First-principles data

compound & system & functional & remark & result \\
\hline
amorphous SiO2 with 4.1 OH per nm² & bis(2,4-dimethylpentadienyl)ruthenium adsorbed on a full inhibitor layer of acetic acid (bound by AcOH + OH* → C2H3O2* + H2O; 3.4 per nm²), 1.45 nm² cell & transition-state theory on r²SCAN+rVV10 & not checked against measurements; one patch of a glass that a learned potential made; the slab has a lower form; with estimated vibrations & activation energy for molecular desorption from the Arrhenius equation at 250 °C 0.67 eV; base-10 logarithm of the Arrhenius A factor for non-dissociative desorption in s⁻¹ at 250 °C 18.9; decadic logarithm of the molecular desorption rate constant in s⁻¹ at 150 °C 11.0; decadic logarithm of the molecular desorption rate constant in s⁻¹ at 250 °C 12.5 \\
non-crystalline Si$_{3}$N$_{4}$ with 4.3 surface NH$_{2}$ and 4.3 surface NH per square nanometer & (cyclopentadienyl)tris(dimethylamido)zirconium adsorbed, 1.16 nm² periodic slab model & transition-state theory on ωB97M-V//r²SCAN+rVV10 & not checked against measurements; one patch of a glass that a learned potential made; the slab has a lower form & activation energy for molecular desorption from the Arrhenius equation at 250 °C 1.10 eV; decadic logarithm of the molecular desorption rate constant in s⁻¹ at 150 °C 5.9; decadic logarithm of the molecular desorption rate constant in s⁻¹ at 250 °C 8.5; decadic logarithm of the molecular desorption rate constant in s⁻¹ at 350 °C 10.1; decadic logarithm of the molecular desorption rate constant in s⁻¹ at 450 °C 11.3 \\
a-Al$_{2}$O$_{3}$ with an OH site density of 7.2 sites/nm² & trimethylaluminium adsorbed, 1.11 nm² periodic slab model & transition-state theory on r²SCAN+rVV10 & not checked against measurements; includes a surface proton's move; one patch of a glass that a learned potential made; the slab has a lower form & activation energy for molecular desorption from the Arrhenius equation at 250 °C 1.76 eV; base-10 logarithm of the Arrhenius A factor for non-dissociative desorption in s⁻¹ at 250 °C 18.7; decadic logarithm of the molecular desorption rate constant in s⁻¹ at 150 °C -2.3; decadic logarithm of the molecular desorption rate constant in s⁻¹ at 250 °C 1.7; decadic logarithm of the molecular desorption rate constant in s⁻¹ at 350 °C 4.4; decadic logarithm of the molecular desorption rate constant in s⁻¹ at 450 °C 6.4 \\
clean W(110) & tetrakis(tert-butoxo)hafnium adsorbed on a full inhibitor layer of acetylacetone (enol) (bound by Hacac → C5H7O2* + ½ H2; 2.7 per nm²), less one molecule per cell,, 1.48 nm² periodic slab model & transition-state theory on optB88-vdW//r²SCAN+rVV10 & not checked against measurements; its electronic state is in doubt; with estimated vibrations & activation energy for molecular desorption from the Arrhenius equation at 250 °C 1.19 eV; decadic logarithm of the molecular desorption rate constant in s⁻¹ at 150 °C 6.6; decadic logarithm of the molecular desorption rate constant in s⁻¹ at 250 °C 9.4; decadic logarithm of the molecular desorption rate constant in s⁻¹ at 350 °C 11.2 \\